Computed values

Formula	Case	Theory	Remark	Result
Rh(111)-mediated cleavage of adsorbed cyclo[CH(O)CHCHCHCH] into surface-bound C5H5 and O fragments	-	harmonic transition-state theory on rev-vdW-DF2	this method missed its lab check on barriers	log10 of the forward rate constant in s⁻¹ at 200 °C 7.3; log10 of the forward rate constant in s⁻¹ at 300 °C 8.3; log10 of the forward rate constant in s⁻¹ at 400 °C 9.0; log10 of the reverse rate coefficient in s⁻¹ per surface site at 300 °C, for unit coverages of the reacting species -0.8
Ti(NH2)Cl2* → Ti(NH2)Cl* + Cl* on N/Ti-terminated TiN(100)	-	harmonic transition-state theory on r²SCAN+rVV10//rev-vdW-DF2	the same calculation in rev-vdW-DF2 missed its lab check on barriers	log10 of the forward rate constant in s⁻¹ at 200 °C 4.3; log10 of the forward rate constant in s⁻¹ at 300 °C 5.8; log10 of the forward rate constant in s⁻¹ at 400 °C 6.8; log10 of the reverse rate coefficient in s⁻¹ per surface site at 300 °C, for unit coverages of the reacting species 10.3
C2H5* → C2H4* + H* on C49 TiSi2(021) (Si-terminated, a < c < b setting)	-	harmonic transition-state theory on RPBE//rev-vdW-DF2	-	log10 of the forward rate constant in s⁻¹ at 200 °C -4.7; log10 of the forward rate constant in s⁻¹ at 300 °C -1.7; log10 of the forward rate constant in s⁻¹ at 400 °C 0.4; log10 of the reverse rate coefficient in s⁻¹ per surface site at 300 °C, for unit coverages of the reacting species 2.1
dissociation of adsorbed CO into C* and O* on Ru(0001)	-	harmonic transition-state theory on r²SCAN+rVV10//rev-vdW-DF2	the same calculation in rev-vdW-DF2 missed its lab check on barriers	log10 of the forward rate constant in s⁻¹ at 200 °C -9.1; log10 of the forward rate constant in s⁻¹ at 300 °C -5.4; log10 of the forward rate constant in s⁻¹ at 400 °C -2.8; log10 of the reverse rate coefficient in s⁻¹ per surface site at 300 °C, for unit coverages of the reacting species -8.1; common logarithm of the reaction probability per molecule striking the surface from the gas at 300 °C -2.1
the reaction SiCl2I* → SiClI* + Cl* on Si-terminated NbSi2(10-12)	-	harmonic transition-state theory on RPBE//rev-vdW-DF2	-	log10 of the forward rate constant in s⁻¹ at 200 °C 9.1; log10 of the forward rate constant in s⁻¹ at 300 °C 9.7; log10 of the forward rate constant in s⁻¹ at 400 °C 10.2; log10 of the reverse rate coefficient in s⁻¹ per surface site at 300 °C, for unit coverages of the reacting species 7.8
the reaction H2* → 2 H* on Ir(111) precovered with 5.8 CO per nm²	1.03 nm² cell	harmonic transition-state theory on optB88-vdW//rev-vdW-DF2	the same calculation in rev-vdW-DF2 missed its lab check on clean surfaces' barriers; the saddle is mainly another motion than the bond's breaking	log10 of the forward rate constant in s⁻¹ at 200 °C 10.4; log10 of the forward rate constant in s⁻¹ at 300 °C 10.7; log10 of the forward rate constant in s⁻¹ at 400 °C 10.9; log10 of the reverse rate coefficient in s⁻¹ per surface site at 300 °C, for unit coverages of the reacting species 7.6; log₁₀ of the reaction probability per gas-surface collision at 300 °C, without blocking by the layer -1.2
surface reaction Al(CH3)2Cl2(ads) + RuCl(CO)3(ads) → Ru(CH3)Cl(CO)3(ads) + Al(CH3)Cl2(ads) on Al-terminated RuAl(100)	-	harmonic transition-state theory on RPBE//rev-vdW-DF2	-	log10 of the forward rate constant in s⁻¹ at 200 °C, per site at unit coverages -6.3; log10 of the forward rate constant in s⁻¹ at 300 °C, per site at unit coverages -2.8; log10 of the forward rate constant in s⁻¹ at 400 °C, per site at unit coverages -0.3; log10 of the reverse rate coefficient in s⁻¹ per surface site at 300 °C, for unit coverages of the reacting species -1.2
MoCl dissociation step (MoCl(a) → Mo(a) + Cl(a)) on Mo(110) with an existing boron adlayer of 23.2 atoms/nm²	A = 1.12 nm²	harmonic transition-state theory on optB88-vdW//rev-vdW-DF2	the same calculation in rev-vdW-DF2 missed its lab check on clean surfaces' barriers	log10 of the forward rate constant in s⁻¹ at 200 °C -8.1; log10 of the forward rate constant in s⁻¹ at 300 °C -4.5; log10 of the forward rate constant in s⁻¹ at 400 °C -2.1; log10 of the reverse rate coefficient in s⁻¹ per surface site at 300 °C, for unit coverages of the reacting species 8.7
the reaction OH* → H* + O* on Si-terminated PtSi(011) (axes b < a < c)	-	harmonic transition-state theory on optB88-vdW//rev-vdW-DF2	the same calculation in rev-vdW-DF2 missed its lab check on barriers	log10 of the forward rate constant in s⁻¹ at 200 °C -2.9; log10 of the forward rate constant in s⁻¹ at 300 °C -0.3; log10 of the forward rate constant in s⁻¹ at 400 °C 1.6
SiF2I(ads) → SiFI(ads) + F(ads) on Si-terminated tetragonal WSi2(112)	-	harmonic transition-state theory on rev-vdW-DF2	this method missed its lab check on barriers	log10 of the forward rate constant in s⁻¹ at 200 °C 8.5; log10 of the forward rate constant in s⁻¹ at 300 °C 9.1; log10 of the forward rate constant in s⁻¹ at 400 °C 9.5; log10 of the reverse rate coefficient in s⁻¹ per surface site at 300 °C, for unit coverages of the reacting species 6.8
reaction Me-amd* → CH3NC(CH3)NCH2* + H* on Ni/Si-terminated NiSi(111)	Me-amd: N,N'-dimethylacetamidinate	harmonic transition-state theory on RPBE//rev-vdW-DF2	-	log10 of the forward rate constant in s⁻¹ at 200 °C -2.1; log10 of the forward rate constant in s⁻¹ at 300 °C 0.5; log10 of the forward rate constant in s⁻¹ at 400 °C 2.3; log10 of the reverse rate coefficient in s⁻¹ per surface site at 300 °C, for unit coverages of the reacting species -0.4
the reaction CH3C(CH3)NH* → CH3C(CH3)N* + H* on Al-terminated Al3Ta(110)	-	harmonic transition-state theory on rev-vdW-DF2	this method missed its lab check on barriers; a structure isn't fully relaxed; the program warned about an electronic state	log10 of the forward rate constant in s⁻¹ at 200 °C 2.7; log10 of the forward rate constant in s⁻¹ at 300 °C 4.5; log10 of the forward rate constant in s⁻¹ at 400 °C 5.7; common logarithm of the reaction probability per molecule striking the surface from the gas at 300 °C -1.8
dissociation of adsorbed CH3CH2CH2CH3 into adsorbed CH3CH2CH2CH2 and H on Co(0001)	-	harmonic transition-state theory on r²SCAN+rVV10//rev-vdW-DF2	the same calculation in rev-vdW-DF2 missed its lab check on barriers	log10 of the forward rate constant in s⁻¹ at 200 °C 3.5; log10 of the forward rate constant in s⁻¹ at 300 °C 5.0; log10 of the forward rate constant in s⁻¹ at 400 °C 6.1; log10 of the reverse rate coefficient in s⁻¹ per surface site at 300 °C, for unit coverages of the reacting species 3.2; common logarithm of the reaction probability per molecule striking the surface from the gas at 300 °C -5.9
MoO(OH)Cl* → MoO(OH)* + Cl* on the Mo/N-terminated β-Mo2N(001) surface	-	harmonic transition-state theory on rev-vdW-DF2	this method missed its lab check on barriers	log10 of the forward rate constant in s⁻¹ at 200 °C 10.8; log10 of the forward rate constant in s⁻¹ at 300 °C 11.1; log10 of the forward rate constant in s⁻¹ at 400 °C 11.3; log10 of the reverse rate coefficient in s⁻¹ per surface site at 300 °C, for unit coverages of the reacting species 8.3
surface reaction cyclo[CCCH2CHCHCHCHCH](ads) → cyclo[CCCH2CCHCHCHCH](ads) + H(ads) on IrAl(110) with mixed Al/Ir termination	-	harmonic transition-state theory on RPBE//rev-vdW-DF2	-	log10 of the forward rate constant in s⁻¹ at 200 °C -1.5; log10 of the forward rate constant in s⁻¹ at 300 °C 1.1; log10 of the forward rate constant in s⁻¹ at 400 °C 2.9; log10 of the reverse rate coefficient in s⁻¹ per surface site at 300 °C, for unit coverages of the reacting species 5.5
Al(CH3)2BrCl* + TiBr3* ⟶ Ti(CH3)Br3* + Al(CH3)BrCl* step at the Al-terminated γ-TiAl (110) slab	-	harmonic transition-state theory on rev-vdW-DF2	this method missed its lab check on barriers; only an estimate, as no saddle converged; further bonds break past the saddle	log10 of the forward rate constant in s⁻¹ at 200 °C, per site at unit coverages 3.4; log10 of the forward rate constant in s⁻¹ at 300 °C, per site at unit coverages 4.8; log10 of the forward rate constant in s⁻¹ at 400 °C, per site at unit coverages 5.8; log10 of the reverse rate coefficient in s⁻¹ per surface site at 300 °C, for unit coverages of the reacting species 1.4
elementary step SiHI* → SiH* + I* on the Si-terminated (210) surface of TiSi (cell with b < c < a)	-	harmonic transition-state theory on optB88-vdW//rev-vdW-DF2	the same calculation in rev-vdW-DF2 missed its lab check on barriers; the saddle has no imaginary mode on a rigid slab	log10 of the forward rate constant in s⁻¹ at 200 °C 10.5; log10 of the forward rate constant in s⁻¹ at 300 °C 10.9; log10 of the forward rate constant in s⁻¹ at 400 °C 11.2; log10 of the reverse rate coefficient in s⁻¹ per surface site at 300 °C, for unit coverages of the reacting species 11.4
dissociation of adsorbed CH3C(CH3)OH into adsorbed CH3C(CH3)O and H on Ni(111)	-	harmonic transition-state theory on optB88-vdW//rev-vdW-DF2	the same calculation in rev-vdW-DF2 missed its lab check on barriers	log10 of the forward rate constant in s⁻¹ at 200 °C 7.7; log10 of the forward rate constant in s⁻¹ at 300 °C 8.6; log10 of the forward rate constant in s⁻¹ at 400 °C 9.3; log10 of the reverse rate coefficient in s⁻¹ per surface site at 300 °C, for unit coverages of the reacting species 3.1
O2(a) → 2 O(a), Al3Sc(111), Al/Sc termination	-	harmonic transition-state theory on r²SCAN+rVV10//rev-vdW-DF2	the same calculation in rev-vdW-DF2 missed its lab check on barriers; it probably has a faster way to split	log10 of the forward rate constant in s⁻¹ at 200 °C 12.8; log10 of the forward rate constant in s⁻¹ at 300 °C 12.8; log10 of the forward rate constant in s⁻¹ at 400 °C 12.8; log10 of the reverse rate coefficient in s⁻¹ per surface site at 300 °C, for unit coverages of the reacting species -37.8; common logarithm of the reaction probability per molecule striking the surface from the gas at 300 °C 0.0
dissociation of adsorbed CH2CCH2 into adsorbed CH2CCH and H on Cu(111)	-	harmonic transition-state theory on RPBE//rev-vdW-DF2	the reactant is unbound in this method, so this means little	log10 of the forward rate constant in s⁻¹ at 200 °C 2.5; log10 of the forward rate constant in s⁻¹ at 300 °C 4.4; log10 of the forward rate constant in s⁻¹ at 400 °C 5.7
the reaction SiI3OC(CH3)(CHC(CH3)(O))* → SiI2OC(CH3)(CHC(CH3)(O))* + I* on Co/Si-terminated CoSi(100)	-	harmonic transition-state theory on rev-vdW-DF2	this method missed its lab check on barriers; a lower, chelated state may have been missed	log10 of the forward rate constant in s⁻¹ at 200 °C 10.3; log10 of the forward rate constant in s⁻¹ at 300 °C 10.8; log10 of the forward rate constant in s⁻¹ at 400 °C 11.2
SiCl2F2_ads → SiClF2_ads + Cl_ads on silicon-terminated NiSi2(111)	-	harmonic transition-state theory on optB88-vdW//rev-vdW-DF2	the same calculation in rev-vdW-DF2 missed its lab check on barriers	log10 of the forward rate constant in s⁻¹ at 200 °C 5.8; log10 of the forward rate constant in s⁻¹ at 300 °C 6.9; log10 of the forward rate constant in s⁻¹ at 400 °C 7.7; log10 of the reverse rate coefficient in s⁻¹ per surface site at 300 °C, for unit coverages of the reacting species -0.6; common logarithm of the reaction probability per molecule striking the surface from the gas at 300 °C -5.9
step in which adsorbed RhCl(CO)2 and adsorbed H react to give adsorbed Rh(CO)2 and adsorbed HCl on Al/Rh-terminated RhAl(110)	-	harmonic transition-state theory on r²SCAN+rVV10//rev-vdW-DF2	the same calculation in rev-vdW-DF2 missed its lab check on barriers; only an estimate, as no saddle converged	log10 of the forward rate constant in s⁻¹ at 200 °C, per site at unit coverages -6.6; log10 of the forward rate constant in s⁻¹ at 300 °C, per site at unit coverages -3.0; log10 of the forward rate constant in s⁻¹ at 400 °C, per site at unit coverages -0.4; log10 of the reverse rate coefficient in s⁻¹ per surface site at 300 °C, for unit coverages of the reacting species 3.9
reaction Ta((CH3)3CN)(N(CH3)2)(NH2)* → Ta((CH3)3CN)(NH2)* + N(CH3)2* on N-terminated ε-TaN(10-11)	-	harmonic transition-state theory on RPBE//rev-vdW-DF2	-	log10 of the forward rate constant in s⁻¹ at 200 °C 1.1; log10 of the forward rate constant in s⁻¹ at 300 °C 3.1; log10 of the forward rate constant in s⁻¹ at 400 °C 4.4; log10 of the reverse rate coefficient in s⁻¹ per surface site at 300 °C, for unit coverages of the reacting species 0.9
Mo(OH)* → MoO* + H* on the Mo/Si-terminated (110) surface of tetragonal MoSi2	-	harmonic transition-state theory on r²SCAN+rVV10//rev-vdW-DF2	the same calculation in rev-vdW-DF2 missed its lab check on barriers	log10 of the forward rate constant in s⁻¹ at 200 °C 0.4; log10 of the forward rate constant in s⁻¹ at 300 °C 2.4; log10 of the forward rate constant in s⁻¹ at 400 °C 3.8; log10 of the reverse rate coefficient in s⁻¹ per surface site at 300 °C, for unit coverages of the reacting species 2.8
AlHF2_ads → AlHF_ads + F_ads on aluminum-terminated Al3Ti(110)	-	harmonic transition-state theory on rev-vdW-DF2	this method missed its lab check on barriers	log10 of the forward rate constant in s⁻¹ at 200 °C 6.7; log10 of the forward rate constant in s⁻¹ at 300 °C 7.8; log10 of the forward rate constant in s⁻¹ at 400 °C 8.6; log10 of the reverse rate coefficient in s⁻¹ per surface site at 300 °C, for unit coverages of the reacting species 11.5; common logarithm of the reaction probability per molecule striking the surface from the gas at 300 °C 0.0
the reaction CCCCC* → CCCC* + C* on Al-terminated θ-CuAl2(001)	-	harmonic transition-state theory on RPBE//rev-vdW-DF2	the surface itself rearranges	log10 of the forward rate constant in s⁻¹ at 200 °C -7.2; log10 of the forward rate constant in s⁻¹ at 300 °C -3.7; log10 of the forward rate constant in s⁻¹ at 400 °C -1.3; log10 of the reverse rate coefficient in s⁻¹ per surface site at 300 °C, for unit coverages of the reacting species 0.8
CH3CH_ads → CH2CH_ads + H_ads on silicon-terminated CoSi2(111)	-	harmonic transition-state theory on r²SCAN+rVV10//rev-vdW-DF2	the same calculation in rev-vdW-DF2 missed its lab check on barriers	log10 of the forward rate constant in s⁻¹ at 200 °C 3.0; log10 of the forward rate constant in s⁻¹ at 300 °C 4.7; log10 of the forward rate constant in s⁻¹ at 400 °C 5.9; log10 of the reverse rate coefficient in s⁻¹ per surface site at 300 °C, for unit coverages of the reacting species 2.7